DFT results

HfI4 adsorbed on a full inhibitor layer of butanethiol (bound by BuSH → C4H9S* + ½ H2; 6.1 per nm²) on bare W(110) (1.48 nm² cell) was studied in rev-vdW-DF2//r²SCAN+rVV10 (remark: not checked against measurements), where its non-dissociative adsorption energy (negative if bound) equals -0.40 eV.